Computed values

* Zr2Pb4Sb2O13 [Imm2], at a pressure of 3 GPa: GGA-PBEsol (remark: doubtful) hole eff. mass (directional harmonic avg.) 0.859 m0
* thortveitite-type In2Ge2O7 [C2/m], +1.8% shear strain between [100] and [010]: GGA-PBEsol hole eff. mass (directional harmonic avg.) 1.225 m0, E_strain 0.648 meV/atom, shear component of the stress tensor 0.872 GPa
* SiGe5N8 [I-4], ε_biax = -1% in the (001) plane: r²SCAN (remark: doubtful) hole eff. mass (directional harmonic avg.) 1.463 m0
* LaHfNO2 [Pmma], at 6 GPa: revTPSS hole eff. mass (directional harmonic avg.) 0.566 m0
* Ge2STe [Cm], +2% biaxial strain in the (001) plane: r²SCAN (remark: doubtful: the gap is so narrow that the bands may be inverted) hole eff. mass (directional harmonic avg.) 0.305 m0
* InBN2 [R3m]: rev-vdW-DF2 hole eff. mass (directional harmonic avg.) 0.217 m0
* spinel In2CdS4: GGA-PBE hole eff. mass (directional harmonic avg.) 1.002 m0 [expt.: hole mass = 0.3 m_e]
* MgCdZn2S4 [P3m1], -1% uniaxial strain along [0001]: GLLB-SC hole eff. mass (directional harmonic avg.) 0.624 m0
* SnZrPb2O6 [Amm2], ε_biax = -1% in the (100) plane: DFT-LDA (remark: doubtful) hole eff. mass (directional harmonic avg.) 0.645 m0
* InY3Al2N6 [P3m1]: BLYP hole eff. mass (directional harmonic avg.) 0.840 m0
* h-BN [P63/mmc], at a pressure of 2 GPa: rev-vdW-DF2 (remark: doubtful) hole eff. mass (directional harmonic avg.) 0.903 m0
* PbCsBr2Cl [P4/mmm], ε_biax = +0.8% in the (100) plane: r²SCAN hole eff. mass (directional harmonic avg.) 0.196 m0, E_strain 0.758 meV/atom, average in-plane stress (tensile positive) 0.451 GPa
* Ga4P2AsSb [Pmm2]: GGA-PBEsol (remark: doubtful) hole eff. mass (directional harmonic avg.) 0.110 m0
* AlGa3P4 [Amm2], at a pressure of 3 GPa: GGA-PBEsol hole eff. mass (directional harmonic avg.) 0.246 m0
* Mo2SSe3 [P-6m2]: SCAN hole eff. mass (directional harmonic avg.) 1.067 m0
* cubic SrTiO3 [Pm-3m]: optB88-vdW (remark: doubtful) hole eff. mass (directional harmonic avg.) 1.178 m0
* ZnCdF4, 2D form, uniaxially strained by +1.2% along a shortest lattice vector: GGA-PBEsol (remark: doubtful) hole eff. mass (directional harmonic avg.) 3.012 m0
* ScGe2SbSe5 [P3m1]: GLLB-SC hole eff. mass (directional harmonic avg.) 0.488 m0
* Ge2SSe [Pmn21], ε_biax = -0.5% in the (010) plane: DFT-LDA hole eff. mass (directional harmonic avg.) 0.281 m0
* Sr2SiN2Cl2 [C2/m]: GGA-PBE hole eff. mass (directional harmonic avg.) 2.071 m0, shear modulus (VRH average) 15.61 GPa, Young's modulus E in the Hill approximation 41.13 GPa, polycrystalline Poisson's ratio ν (Hill average) 0.317, longitudinal sound speed in the polycrystalline material 4.346 km/s
* GaInSSe [P-6m2]: rSCAN hole eff. mass (directional harmonic avg.) 0.340 m0
* ZnCaO2 [C2/m]: DFT-LDA (remark: doubtful) hole eff. mass (directional harmonic avg.) 1.080 m0
* ScF3 [Pm-3m]: PW91 (remark: doubtful) hole eff. mass (directional harmonic avg.) 3.489 m0
* AlInZn3O6 [R3m]: r²SCAN hole eff. mass (directional harmonic avg.) 0.859 m0